[DFT (r2SCAN)] am-InGaZnO4, O atom (bonded to 1 In, 1 Ga and 1 Zn at 1.84 to 2.02 Å), defect-free, quenched sample 2 (remark: such values missed their lab check; a learned potential made the glass): quadrupole coupling C_Q of ¹⁷O = 5.36 MHz, field-gradient asymmetry η = 0.87